{"formula": "MoSeTe", "sg": "P-3m1", "case": "sheet, 1 layer", "xc": "GLLB-SC", "remark": "doubtful", "electron effective mass [m0]": 0.65}
{"formula": "hafnium tin sulfide Hf2SnS6", "sg": "No. 12", "xc": "DFT (r2SCAN)", "electron effective mass [m0]": 0.60}
{"formula": "ordered KBr0.25Cl0.75", "sg": "No. 229", "xc": "DFT-PBEsol", "electron effective mass [m0]": 0.37}
{"formula": "ZrSnSiGeO8", "sg": "No. 47", "xc": "mBJ", "electron effective mass [m0]": 0.53}
{"formula": "lanthanum yttrium scandium oxide LaYSc2O6", "sg": "No. 31", "xc": "DFT (LDA)", "electron effective mass [m0]": 1.89}
{"formula": "WMoS2Te2", "sg": "No. 8", "xc": "GLLB-SC", "electron effective mass [m0]": 0.58}
{"formula": "CsRbAgInCl6", "sg": "No. 216", "xc": "revPBE", "electron effective mass [m0]": 0.28}
{"formula": "InGaAlAs3", "sg": "P3m1", "xc": "DFT (r2SCAN)", "electron effective mass [m0]": 0.06}
{"formula": "AlInGa2Zn2O8", "sg": "No. 12", "xc": "PBE+U", "electron effective mass [m0]": 0.24}
{"formula": "gallium vanadium carbide GaVC2", "sg": "No. 186", "xc": "PW91", "electron effective mass [m0]": 0.63}
{"formula": "aluminum gallium nitride Al5GaN6", "sg": "No. 12", "xc": "DFT-PBEsol", "electron effective mass [m0]": 0.44}
{"formula": "InGaSSe", "sg": "No. 156", "case": "isolated sheet, 1 layer", "xc": "PBE+D3(BJ)", "electron effective mass [m0]": 0.20}
{"formula": "anatase TiO2", "sg": "I41/amd", "lab value": "electron mass 1 m_e (anatase, smallest effective mass, slightly oxygen-deficient)", "xc": "PW91", "electron effective mass [m0]": 0.58}
{"formula": "Cs2AgInCl4F2", "sg": "No. 139", "xc": "DFT (r2SCAN)", "electron effective mass [m0]": 0.37}
{"formula": "AlInPSb", "sg": "Cm", "xc": "DFT-PBE", "electron effective mass [m0]": 0.06}
{"formula": "B6P5N", "sg": "No. 157", "xc": "GFN1-xTB (tight binding)", "electron effective mass [m0]": 0.91}
{"formula": "yttrium scandium indium nitride YScIn2N4", "sg": "No. 25", "xc": "DFT-PBEsol", "electron effective mass [m0]": 0.22}
{"formula": "barium strontium titanium oxide BaSr2Ti3O9", "sg": "No. 164", "xc": "DFT-PBE", "electron effective mass [m0]": 0.59}
{"formula": "H4MnO2BrCl", "sg": "No. 8", "xc": "revTPSS", "remark": "not the ground state; doubtful", "electron effective mass [m0]": 2.07}
{"formula": "manganese zinc chloride MnZnCl4", "sg": "No. 12", "case": "isolated sheet, 2 layers", "xc": "vdW-DF", "remark": "doubtful", "electron effective mass [m0]": 1.75}
{"formula": "Pb2GeSi9C12", "sg": "No. 156", "xc": "DFT (LDA)", "electron effective mass [m0]": 0.54}
{"formula": "2H-MoTe2", "sg": "P63/mmc", "case": "sheet, 1 layer", "xc": "LDA (VWN)", "electron effective mass [m0]": 0.53}
{"formula": "Al3GaTeSeS2", "sg": "P1", "xc": "DFT-PBEsol", "remark": "doubtful", "electron effective mass [m0]": 0.43}
{"formula": "lanthanum lutetium scandium oxide La2LuScO6", "sg": "No. 146", "xc": "DFT-PBEsol", "electron effective mass [m0]": 0.67}
{"formula": "WSSe", "sg": "P-3m1", "case": "sheet, 2 layers", "xc": "r²SCAN+D3(BJ)", "remark": "doubtful", "electron effective mass [m0]": 0.33}
{"formula": "HfZr3Se2S6", "sg": "No. 5", "xc": "GFN1-xTB (tight binding)", "remark": "doubtful", "electron effective mass [m0]": 1.46}
{"formula": "CsGeI3", "sg": "R3m", "xc": "DFT (r2SCAN)", "electron effective mass [m0]": 0.26}
{"formula": "double perovskite Ba2LiReO6", "sg": "No. 225", "xc": "DFT-PBEsol", "electron effective mass [m0]": 0.95}
{"formula": "barium strontium titanium oxide BaSrTi2O6", "sg": "No. 225", "xc": "DFT-PBEsol", "electron effective mass [m0]": 0.55}
{"formula": "In2AlGaS6", "sg": "P1", "xc": "DFT (r2SCAN)", "electron effective mass [m0]": 0.30}
{"formula": "Y3ScGaInN6", "sg": "Cm", "xc": "DFT-PBEsol", "electron effective mass [m0]": 0.29}
{"formula": "calcium lead hafnium oxide CaPbHf2O6", "sg": "No. 121", "xc": "LDA+U", "remark": "doubtful", "electron effective mass [m0]": 0.44}